crystal & system & theory & remark & result \\
\hline
Sn_4 supported on the 0.5 ML (2×1) phase of O chemisorbed in the threefold hollows of Mo(110) & lowest-energy structure found, unreacted with the surface & DFT (PBEsol) & the same calculation in r2SCAN+rVV10 missed its lab check; a larger cell may hold a lower, longer shape & energy gain per atom on clustering of isolated adatoms (positive if clustering is favourable) -0.09 eV; binding energy of one atom to the rest of the adsorbed cluster, relative to an isolated adatom (positive if bound) -0.38 eV; splitting energy into 2-atom + 2-atom adsorbed clusters -0.46 eV \\
Mg_5/CH$_{3}$–Si(111) (one CH$_{3}$ on each top-layer Si atom) & lowest-energy structure found, unreacted with the surface & DFT (PBEsol) & the same calculation in r2SCAN+rVV10 missed its lab check; a larger cell may hold a lower, longer shape & energy gain per atom on clustering of isolated adatoms (positive if clustering is favourable) 0.45 eV; binding energy of one atom to the rest of the adsorbed cluster, relative to an isolated adatom (positive if bound) 0.51 eV; energy per atom relative to the bulk metal 1.22 eV; E$_{b}$/n relative to isolated gas-phase atoms (positive = bound) 0.50 eV; splitting energy into 3-atom + 2-atom adsorbed clusters 1.32 eV \\